Simulation summary

Task: estimate the r2SCAN ΔSCF on r2SCAN+rVV10 geometries result for a surface N atom (bonded to 3 Si; 0.4 Å below the adsorbate-free surface's top heavy atom; one of 2 alike) beside reacted NF3 (split into N (on N) and 3 × F (on Si)) on bare (0001) β-Si3N4 (areal coverage of 0.67 per square nanometer) (remark: its lab check passed, but had no case like this; the surface is metastable, as it has a lower form; other products may be lower).
Answer: E_B(N 1s) (adsorbate-free surface E_vac = 0, calibrated to one experimental line) 402.47 eV, N 1s chemical shift referenced to the substrate's own N 1s line -0.17 eV, ΔBE_initial(N 1s) vs. substrate peak -0.13 eV and final-state contribution to the N 1s core-level shift relative to the substrate peak -0.04 eV

Task: estimate the PBEsol ΔSCF on r2SCAN+rVV10 geometries result for a surface N atom (bonded to 3 Al, and to Si of the adsorbate; 0.2 Å above the adsorbate-free surface's top heavy atom) beside intact adsorbed SiH3(NMe2) on bare AlN(10-10) (coverage 1.08 per nm²) (remark: its lab check passed, but had no case like this; at best metastable, as a reacted form is lower).
Answer: E_B(N 1s) (adsorbate-free surface E_vac = 0, calibrated to one experimental line) 402.37 eV and N 1s chemical shift referenced to the substrate's own N 1s line 1.02 eV

Task: estimate the r2SCAN ΔSCF on r2SCAN+rVV10 geometries result for an N atom (bonded to 2 C and Zr, and to Si of the surface; one of 2 alike) of intact adsorbed Zr(NEtMe)4 on clean Si(100)-p(2×2) surface with asymmetric dimers (areal coverage of 0.42 per square nanometer) (remark: its lab check passed, but had no case like this; partly dissociated, with a bond stretched by over 18%).
Answer: E_B(N 1s) (adsorbate-free surface E_vac = 0, calibrated to one experimental line) 404.13 eV

Q: What does HSE06 ΔSCF on r2SCAN+rVV10 geometries give for an N atom (in C8H19MoN2S; bonded to C and Mo; one of 2 alike) of the adsorbed product of the step O-Mo(NtBu)2(NMe2)* + H2S → O-Mo(NtBu)2(SH)* + HNMe2 (earlier: Mo(NtBu)2(NMe2)2 binds at O-H and loses NMe2 as HNMe2) on low-cristobalite SiO2 (101) facet terminated by single silanols at 4.9/nm² (areal coverage of 0.61 per square nanometer) (remark: its lab check passed, but had no case like this; the product may have lower forms)?
A: The E_B(N 1s) (adsorbate-free surface E_vac = 0, calibrated to one experimental line) is 403.11 eV.

Task: estimate the RPBE ΔSCF on r2SCAN+rVV10 geometries result for an N atom (in NH2; bonded to 2 H, and to 2 Cu of the surface; one of 2 alike) of the adsorbed product of the step N2H4 → NH2* + NH2* (N2H4 dissociates at its N-N bond) on adsorbate-free Cu(111) (areal coverage of 1.14 per square nanometer) (remark: the product may have lower forms).
Answer: N 1s core-level binding energy (CLBE, Fermi-level reference, aligned to one measured peak) 397.62 eV

Q: What does PBEsol ΔSCF on r2SCAN+rVV10 geometries give for an N atom (bonded to 2 C and Sn, and to Ti of the surface) of intact adsorbed Sn(NMe2)4 on bare (100) face of TiN (areal coverage of 0.86 per square nanometer) (remark: its lab check passed, but had no case like this; at best metastable, as a reacted form is lower)?
A: The N 1s core-level binding energy (CLBE, Fermi-level reference, aligned to one measured peak) is 399.70 eV and the N 1s chemical shift referenced to the substrate's own N 1s line is 2.27 eV.

Q: What does r2SCAN ΔSCF on r2SCAN+rVV10 geometries give for a surface N atom (bonded to 2 H, and to W of the adsorbate; 3.4 Å above the adsorbate-free surface's top heavy atom) beside reacted WF6 (split into F5H2NW (with NH2 from the slab, on Hf and O) and F (on Hf)) on aminated monoclinic HfO2(001), with 3.8 bridging NH2 and 3.8 bridging OH per nm² (coverage 0.95 per nm²) (remark: its lab check passed, but had no case like this; the surface is metastable, as it has a lower form; other products may be lower; less sure, as electrons probably drifted into a level that the hole pulls down)?
A: The E_B(N 1s) (adsorbate-free surface E_vac = 0, calibrated to one experimental line) is 403.05 eV.